Ni<sub>2</sub>Pd<sub>4</sub>Ge<sub>3</sub> [Amm2], ε<sub>biax</sub> = +1% in the (001) plane; DFT-PBEsol; near-Fermi-level density of states (DOS, window half-width ≈ 0.2 eV) 0.325 states/eV per atom; strain energy 1.270 meV/atom; mean in-plane stress (negative in compression) 1.611 GPa
MnFe<sub>3</sub>PtNi [Pmm2]; DFT-PBEsol (remark: doubtful); near-Fermi-level density of states (DOS, window half-width ≈ 0.2 eV) 0.919 states/eV per atom; spin polarization near the Fermi level -13.87 %; highest spin moment of any atom 2.628 μ_B
Pb<sub>2</sub>CGe [R3m], -1.5% strain applied along the [0001] axis; DFT-r2SCAN; near-Fermi-level density of states (DOS, window half-width ≈ 0.2 eV) 0.208 states/eV per atom; average band velocity magnitude at E<sub>F</sub> 5.473 10⁵ m/s; strain energy 1.782 meV/atom; σ (uniaxial, tension positive) -1.451 GPa
CoCu [Pmma], 20 GPa; DFT-PBEsol; near-Fermi-level density of states (DOS, window half-width ≈ 0.2 eV) 0.921 states/eV per atom; average band velocity magnitude at E<sub>F</sub> 2.723 10⁵ m/s; spin polarization near the Fermi level -62.75 %; G<sub>H</sub> 91.87 GPa; VRH Young's modulus 249.2 GPa; highest spin moment of any atom 1.549 μ_B